According to PET-OMat-S (machine-learned potential), LaCoC in P2_1/c has a Hill shear modulus of 40.92 GPa, a modulus of elasticity (Hill average) of 109.4 GPa, a Poisson's ratio (Voigt–Reuss–Hill average) of 0.337, a longitudinal wave velocity of the polycrystalline aggregate of 4.721 km/s, a transverse acoustic velocity vT in polycrystalline form of 2.344 km/s and a Debye temperature derived from elastic moduli of 313.5 K.
At the PET-OMat-S (machine-learned potential) level, MnCo2Fe3 in P-3m1 shows a Hill shear modulus of 90.80 GPa, a modulus of elasticity (Hill average) of 237.3 GPa, a highest zone-center phonon frequency of the computed cell of 284.8 cm⁻¹, a CoFe–MnFe mixing energy (Pm-3m endmembers as reference) of 39.81 meV/atom, a Poisson's ratio (Voigt–Reuss–Hill average) of 0.307 and a longitudinal wave velocity of the polycrystalline aggregate of 6.231 km/s.